First-principles data

[r2SCAN, of the electrons alone, at long wavelengths] sulvanite Cu3VS4: n_max − n_min = 0.000, refraction index = 2.645
[r2SCAN, of the electrons alone, at long wavelengths] AgGeBr3 (R3c): n_max − n_min = 0.024, refraction index = 2.341
[r2SCAN, of the electrons alone, at long wavelengths] TlLu(SO4)2 (R-3, no. 148): n_max − n_min = 0.024, refraction index = 1.708
[r2SCAN, of the electrons alone, at long wavelengths] HfClF3 (P21/m, no. 11): n_max − n_min = 0.146, refraction index = 1.658
[HSE06, of the electrons alone, at long wavelengths] HgBO2 (C2, no. 5): n_max − n_min = 0.320, refraction index = 1.761
[r2SCAN, of the electrons alone, at long wavelengths] Lu2AgCuTe4 (P3m1, no. 156): n_max − n_min = 0.075, refraction index = 3.098
[r2SCAN, of the electrons alone, at long wavelengths] K2AuBi (Cmcm, no. 63): n_max − n_min = 0.837, refraction index = 2.845
[r2SCAN, of the electrons alone, at long wavelengths] ScInS2 (R-3m): n_max − n_min = 0.223, refraction index = 3.130
[r2SCAN, of the electrons alone] silver oxalate (C2/m, no. 12): n_max − n_min = 0.266, refraction index = 2.039
[r2SCAN, of the electrons alone, at long wavelengths] MgIn2Se4 (Imma): n_max − n_min = 0.004, refraction index = 2.843
[r2SCAN, of the electrons alone, at long wavelengths] low kalsilite (KAlSiO4): n_max − n_min = 0.004, refraction index = 1.539 [observed: size of the birefringence = 0.005 (kalsilite, at 589 nm), refractive index = 1.54 (kalsilite, at 589 nm, anisotropic crystal)]
[r2SCAN, of the electrons alone, at long wavelengths] NaMgPO4 (P21/c): n_max − n_min = 0.006, refraction index = 1.482
[r2SCAN, of the electrons alone, at long wavelengths] YBiO2Cl2 (P21/m, no. 11): n_max − n_min = 0.186, refraction index = 2.104
[r2SCAN, of the electrons alone, at long wavelengths] Ba2GeBr6 (P31m): n_max − n_min = 0.049, refraction index = 2.000
[r2SCAN, of the electrons alone, at long wavelengths] KNa2PO4 (P-1, no. 2): n_max − n_min = 0.015, refraction index = 1.518
[r2SCAN, of the electrons alone, at long wavelengths] K2BaBr4 (I-42d, no. 122): n_max − n_min = 0.011, refraction index = 1.729
[r2SCAN, of the electrons alone] cesium lead bromide (P63/mmc, no. 194): n_max − n_min = 0.106, refraction index = 1.888
[r2SCAN, of the electrons alone, at long wavelengths] SbCl2F (P-1, no. 2): n_max − n_min = 0.238, refraction index = 1.834
[r2SCAN, of the electrons alone, at long wavelengths] SbS2 (C2/m, no. 12): n_max − n_min = 0.982, refraction index = 3.039
[r2SCAN, of the electrons alone, at long wavelengths] Ca2MgP2 (Pnma, no. 62): n_max − n_min = 0.033, refraction index = 2.687
[r2SCAN, of the electrons alone] magnesium boron nitride (P4/mmm, no. 123): n_max − n_min = 0.199, refraction index = 2.161
[r2SCAN, of the electrons alone, at long wavelengths] sodium tetraiodoindate (Pmn21, no. 31): n_max − n_min = 0.062, refraction index = 1.920
[r2SCAN, of the electrons alone, at long wavelengths] PbSnTe2 (R-3m): n_max − n_min = 0.004, refraction index = 5.779
[r2SCAN, of the electrons alone, at long wavelengths] Cs2KSc3Hf2S10 (Cm, no. 8): n_max − n_min = 0.495, refraction index = 2.258
[r2SCAN, of the electrons alone, at long wavelengths] HgVO3 (P21/c, no. 14): n_max − n_min = 0.325, refraction index = 2.400
[r2SCAN, of the electrons alone, at long wavelengths] MgCd2P2 (P-3m1, no. 164): n_max − n_min = 0.176, refraction index = 3.443
[r2SCAN, of the electrons alone, at long wavelengths] Pb2SnF6 (Pnma, no. 62): n_max − n_min = 0.046, refraction index = 1.868
[r2SCAN, of the electrons alone, at long wavelengths] PbBi2Po2Te2 (R-3m, no. 166): n_max − n_min = 0.754, refraction index = 5.749
[HSE06, of the electrons alone, at long wavelengths] BiGaO3 (Cmcm, no. 63): n_max − n_min = 0.345, refraction index = 2.350
[r2SCAN, of the electrons alone, at long wavelengths] potassium triselenide (Cmc21, no. 36): n_max − n_min = 0.918, refraction index = 2.401
[HSE06, of the electrons alone, at long wavelengths] LiGaGe-type lithium zinc antimonide: n_max − n_min = 0.123, refraction index = 3.720
[r2SCAN, of the electrons alone, at long wavelengths] K2PdTe2 (Immm, no. 71): n_max − n_min = 1.415, refraction index = 2.607